r2SCAN gives V_Lu^{0} in C15 Rh2Lu (space group Fd-3m) (24 atoms/cell) an average nearest-neighbor outward relaxation at the defect site of -0.054 Å and a greatest distance moved by any host atom of 0.387 Å.
PBEsol gives BiCuO2(010) surface (space group C2/m) (7.2 Å slab) an ionisation energy of 4.46 eV.
r2SCAN gives V_Pd^{0} (3-fold site) in Bi2Pd4Sr3Sb2 (space group P-3m1) (44-atom supercell, elemental reference states) (remark: doubtful: it includes the strain energy of another functional's geometry) a formation energy of 0.93 eV.
HSEsol+SOC predicts that VMo4 (space group C2/m) has a near-Fermi-level density of states (DOS, window half-width ≈ 0.2 eV) of 0.407 states/eV per atom.
r2SCAN predicts that a 2D slab of BiTi (space group P4/nmm) (1 ML) has a near-Fermi-level density of states (DOS, window half-width ≈ 0.2 eV) of 0.695 states/eV per atom.
Experimentally, undoped SrHfO3 (cubic perovskite, Pm-3m) has a band gap of 6.1 eV. HSE06 gives Ag substituting for Hf in tetragonal SrHfO3 (space group I4/mcm) (1 in 6) a calculated width of the largest electronic gap close to EF of 3.377 eV and a calculated energy gap between occupied and unoccupied states of 0.000 eV.
r2SCAN gives GaAuAgTi (space group P4/nmm) a near-Fermi-level density of states (DOS, window half-width ≈ 0.4 eV) of 0.510 states/eV per atom, a spin polarization near the Fermi level of 12.47 %, a largest on-site spin moment of 0.980 μB and an enthalpy of mixing ΔH_mix from the P4/mmm end members TiAu2Ga and TiAg2Ga of -18.58 meV per atom.
PBEsol gives a neutral In-on-Al antisite in InAlAsSb (space group P3m1) (36-atom cell, from the pure elements) a formation energy of 0.30 eV.
HSE06 gives V_In^{0} (site 3 of 4) in Ga2In4PAs5 (space group Pmm2) (24 atoms/cell) a calculated width of the largest electronic gap close to EF of 0.476 eV and a calculated energy gap between occupied and unoccupied states of 0.000 eV.
HSE06 predicts that ZnRh2Mo(110) surface (space group P4/mmm) (3.9 Å slab) has a calculated energy gap of 0.00 eV.
PET-OMAD-S (machine-learned potential) predicts that Au2Ti2C(11-20) surface (space group R-3m) (10.6 Å slab) has a γ_surf of 2.02 J m⁻².
r2SCAN predicts that RuSc2LiO6 (space group P21/c) (remark: not the ground state) has an a of 5.018 Å, a lattice parameter b of 5.321 Å and a c lattice constant of 9.048 Å.
optB88-vdW gives B_S (site 3 of 3) in Pt2S3 (space group C2/m) (1 in every 18 substituted) (remark: doubtful: it includes the strain energy of another functional's geometry) a substitution energy E_sub of 1.30 eV.
r2SCAN+rVV10 predicts that ZnNiBe6(11-20) surface (space group R-3m) (5.5 Å slab) has a γ_surf of 1.97 J m⁻².
optB88-vdW predicts that Sn4Pd (space group C2/m) has a near-Fermi-level density of states (DOS, window half-width ≈ 0.4 eV) of 0.447 states/eV per atom.
WC predicts that BiLiBaTe3 (space group P21/m) (remark: doubtful: it includes the strain energy of another functional's geometry) has an E_form of -0.97 eV atom⁻¹.
HSE06 predicts that Zr_Ga in Ga2Te5 (space group I4/m) (1 in every 8 substituted) (remark: doubtful: it includes the strain energy of another functional's geometry) has a substitution energy E_sub of 0.10 eV.
LDA gives V_Li^{0} in Nb4SrLi3O12 (space group Im-3) (40-atom supercell, elemental reference states) (remark: doubtful: it includes the strain energy of another functional's geometry) a formation energy of 2.68 eV.
DD-r2SCANH predicts that As_Cu in CuSiO3 (space group Pmma) (1 in every 6 substituted) (remark: not the ground state) has a calculated energy gap between occupied and unoccupied states of 1.555 eV, a net spin magnetic moment per cell of 4 μB and a largest on-site spin moment of 0.790 μB.
PBEsol gives Zr substituting for Hf in HfTiP (space group P31m) (1 in 9) a near-Fermi-level density of states (DOS, window half-width ≈ 0.4 eV) of 0.807 states/eV per atom.
PBEsol predicts that Ir_Mn^{0} in RhIrMnTa (space group I-4m2) (32-atom supercell, elemental reference states) has a formation energy of -0.34 eV.
PBEsol predicts that O_B (6-fold site) in FeTaB (space group P31m) (1 in every 9 substituted) (remark: doubtful) has a net spin magnetic moment per cell of 1.329 μB.
optB88-vdW predicts that V_Pt^{0} (site 3 of 4) in GaPt9Hf2 (space group P4/mmm) (24 atoms/cell) has a near-Fermi-level density of states (DOS, window half-width ≈ 0.4 eV) of 0.405 states/eV per atom.
r2SCAN predicts that Ga4InIrNd (space group P4/mmm) has a near-Fermi-level density of states (DOS, window half-width ≈ 0.4 eV) of 0.444 states/eV per atom, a spin polarization near the Fermi level of 33.04 % and a largest on-site spin moment of 2.808 μB.
r2SCAN gives Nb_Sc in Au2RhSc (space group P4/mmm) (1 in every 8 substituted) a near-Fermi-level density of states (DOS, window half-width ≈ 0.4 eV) of 0.367 states/eV per atom.
PBEsol gives In_i^{0} in In3Rh2La3 (space group P31m) (24-atom supercell, elemental reference states) a formation energy of -0.39 eV.
r2SCAN gives AlAu2Ag6 (space group Immm) a near-Fermi-level density of states (DOS, window half-width ≈ 0.4 eV) of 0.264 states/eV per atom and an enthalpy of mixing ΔH_mix from the I4/mmm end members Ag8Al and Au8Al of -41.98 meV per atom.
HSE06 gives the (010) surface of PtNi3Si4 (space group P21/m) (8.5 Å film) a calculated energy gap of 0.00 eV.
r2SCAN+D3(BJ)-ATM predicts that Mo2WNb2S10 (space group Cm) has a calculated energy gap of 0.00 eV.
OFR2 gives Hf_Zr in AgTi2ZrN (space group P4/mmm) (Hf doping level: 12.5%) a near-Fermi-level density of states (DOS, window half-width ≈ 0.4 eV) of 0.776 states/eV per atom.
HSE12s predicts that GaAgCa2N(001) surface (space group P21/m) (14.7 Å slab) has a calculated energy gap of 0.00 eV.
EAM (force field) predicts that NiPtFeMo (space group I-4m2) has a V/N of 13.1 Å³/atom.